{"compound": "polar o-phase (Pca21) Hf₀.₅Zr₀.₅O₂ (111) film with 5 layers of metal ions and vacuum on both sides", "system": "polar axis c, Hf and Zr in alternate planes, at -1.5% biaxial strain, bare", "method": "r²SCAN+rVV10", "remark": "this method missed its lab check", "percentage change from bulk in the separation of cation layers 1 and 2 (labelled from the positively polarised face) [%]": 0.5, "percentage change from bulk in the separation of cation layers 2 and 3 (labelled from the positively polarised face) [%]": 0.7, "percentage change from bulk in the separation of cation layers 3 and 4 (labelled from the positively polarised face) [%]": 0.7, "percentage change from bulk in the separation of cation layers 4 and 5 (labelled from the positively polarised face) [%]": 0.4}
{"compound": "polar o-phase (Pca21) HfO₂ (011) film with 8 layers of metal ions and vacuum on both sides", "system": "polar axis c, with 2 H2O taken up on each face per 37 Å² cell", "method": "r²SCAN+rVV10", "remark": "not checked against measurements", "percentage change from bulk in the separation of cation layers 1 and 2 (labelled from the positively polarised face) [%]": -15.7, "percentage change from bulk in the separation of cation layers 2 and 3 (labelled from the positively polarised face) [%]": 9.1, "percentage change from bulk in the separation of cation layers 3 and 4 (labelled from the positively polarised face) [%]": -2.0, "percentage change from bulk in the separation of cation layers 4 and 5 (labelled from the positively polarised face) [%]": 3.5, "percentage change from bulk in the separation of cation layers 5 and 6 (labelled from the positively polarised face) [%]": -2.9, "percentage change from bulk in the separation of cation layers 6 and 7 (labelled from the positively polarised face) [%]": 5.1}
{"compound": "a free-standing (001) film of 7 cation layers cut from polar orthorhombic (Pca21) ZrO2", "system": "polar axis c, bare, faces named by its polarization as cut", "method": "r²SCAN+rVV10", "remark": "this method missed its lab check; the film left that phase as it relaxed, and what it became depends on the search", "percentage change from bulk in the separation of cation layers 1 and 2 (labelled from the positively polarised face) [%]": 7.3, "percentage change from bulk in the separation of cation layers 2 and 3 (labelled from the positively polarised face) [%]": 4.2, "percentage change from bulk in the separation of cation layers 3 and 4 (labelled from the positively polarised face) [%]": 4.5, "percentage change from bulk in the separation of cation layers 4 and 5 (labelled from the positively polarised face) [%]": 4.3, "percentage change from bulk in the separation of cation layers 5 and 6 (labelled from the positively polarised face) [%]": 4.4, "percentage change from bulk in the separation of cation layers 6 and 7 (labelled from the positively polarised face) [%]": 4.7}